| Formula | Symmetry | System | Method | Density of states within about 0.4 eV of the Fermi energy [states/eV per atom] |
|---|---|---|---|---|
| TiNiAl2 | P4/mmm, no. 123 | neutral V_Al defect, cell size N_atoms = 32 | DFT-HSE06 | 0.427 |
| BaInO3 | Pm-3m | neutral Ba vacancy, 35-atom cell | DFT-HSE06 | 0.780 |
| Cu2ZnGeS2Te2 | Fmm2 | Ga substituting for Ge, 1 in 4 | DFT-r2SCAN | 0.168 |
| Ga5N3P2 | R3m, no. 160 | neutral P_Ga defect (site 3 of 5), cell size N_atoms = 30 | DFT (LDA) | 0.056 |
| Sc4Pd2CuGa | R-3m | - | r2SCAN+SOC | 0.608 |
| SrAuCuGe2 | I-4m2, no. 119 | - | DFT-PBEsol | 0.327 |
| Zr4AlN2 | Cmcm, no. 63 | O_N defect, 1/8 substitution | DFT-r2SCAN | 0.409 |
| Y2Cu2Te | P-6m2 | - | HISS | 0.454 |
| Ti2Zn5Sn | Pbam | Ag substituting for Zn (site 3 of 3), 1 in 20 | r2SCAN+SOC | 0.438 |
| ordered Sc7Hf0.5Ti0.5 | Amm2, no. 38 | neutral C_i defect, cell size N_atoms = 32 | r2SCAN+SOC | 1.498 |
| MgLa2Zn4In3 | C222, no. 21 | Au_In defect (4-fold site), 1/9 substitution | MS0 | 0.437 |
| LaCuO3 | R-3c | P substituting for Cu, 1 in 8 | DFT-r2SCAN | 0.254 |